Simulation summary

1. ordered Na₀.₁₂₅Li₀.₈₇₅ (Im-3m, No. 229): AM05 compression modulus 12 GPa
2. ordered Hg₀.₇₅Zn₀.₂₅S (P-43m, No. 215), neutral interstitial Zn, 32-atom cell, from the pure elements: HSE (remark: doubtful: it includes the strain energy of another functional's geometry) energy of formation 1.19 eV
3. ordered In₀.₁₂₅Ga₀.₈₇₅P₀.₇₅As₀.₂₅ (Cm, No. 8): r²SCAN E_form -0.47 eV atom⁻¹
4. Y₈Ni (P-62m, No. 189), neutral missing Y atom (13-fold site), 27-atom cell, Ni-rich: HSE (remark: doubtful: it includes the strain energy of another functional's geometry) energy of formation 1.69 eV